Ga substituting for Al in Nb4AlC3 [P63/mmc] (16.7% Ga) was studied in rev-vdW-DF2, where its electronic DOS in a window of about ±0.4 eV centered on the Fermi energy equals 0.299 states/eV per atom. Within r²SCAN, a neutral missing S atom in rubidium manganese sulfide Rb₂MnS₂ [Ibam] (relative to the pure elements, supercell of 30 atoms) (remark: not the ground state) is found to have a defect formation enthalpy ΔHf of 4.5 eV. A Cl dopant on an O site (site 2 of 4) in barium strontium ruthenium oxide BaSrRu₂O₆ [Amm2] (sublattice concentration 1/18) was studied in LDA (remark: doubtful), where its total magnetic moment per cell equals 0.005 μB. The (010) surface of ruthenium iridium oxide RuIrO₄ [Cmmm] (slab thickness = 12.6 Å) was studied in LDA (remark: doubtful: it includes the strain energy of another functional's geometry), where its surface energy σ equals 1.9 J/m². Within optB88-vdW, a neutral Si vacancy in beta-Si3N4 [P63/m] (42-atom cell) (remark: doubtful: the moment doesn't fit the electron count, so bands are partly filled on this k-mesh) is found to have a calculated max. energy gap near EF of 3.644 eV and a calculated HOMO-LUMO gap of 0.000 eV. In experiments on undoped Si3N4 (amorphous), the band gap is 5.0 eV (approximate value). Ba1 O6 Pb1 Sn1 Ti1 [F-43m] was studied in MS2 (remark: doubtful: the cell and its end members may not have kept one structure), where its enthalpy of mixing ΔH_mix from the Fm-3m end members Ba₂TiSnO₆ and Pb₂TiSnO₆ equals 0.956 meV/atom. ZnNi2O4 [Fd-3m] was studied in LDA, where its total magnetic moment per atom equals 0.3 Bohr magnetons per atom. A (010) film of BaSnS2 (about 12 Å thick) was studied in HSE06@PBE, where its electron affinity equals 1.7 eV. Within HSE06, Cd6S3Te2Se [P31m] is found to have a calculated bandgap of 1.2 eV. the barium nitride Ba₂N [R-3m] was studied in r²SCAN+D3(BJ)+SOC, where its electronic DOS in a window of about ±0.2 eV centered on the Fermi energy equals 0.504 states/eV per atom and its ⟨vF⟩ equals 3.205 10⁵ m/s. In substituting for Si (next to 2 Si, 3 Ti and 4 Zr) in ZrTiSi2 [Pmc21] (1 in 16) was studied in PBEsol, where its electronic DOS in a window of about ±0.4 eV centered on the Fermi energy equals 0.396 states/eV per atom. Within SCAN, the (001) surface of rock-salt TlI (slab thickness = 14.2 Å) (remark: doubtful: it includes the strain energy of another functional's geometry) is found to have a surface energy σ of 0.1 J/m². Within HSE06, the (110) surface of TiS2 [I-42d] (9.6 Å film) (remark: doubtful: the cells may differ in a second way, such as a distortion that only some of them made, so their differences needn't come from the stated change) is found to have a calculated direct gap Eg,dir of 2.119 eV. TiPtSi2 [Pmc21] was studied in PBE (remark: without LO-TO splitting), where its highest-frequency Γ mode without LO–TO splitting equals 445 cm^-1. The (111) surface of intermetallic AgSn₂ [Fm-3m] (slab thickness = 11.8 Å) was studied in optB86b-vdW (remark: doubtful: it includes the strain energy of another functional's geometry), where its surface energy σ equals 0.6 J/m². A thin (11-20)-oriented layer of Al4 As2 P1 Sb1 (~8 Å thick, indexed on the ordered crystal's axes) was studied in r²SCAN+D4, where its VBM depth below vacuum equals 5.4 eV.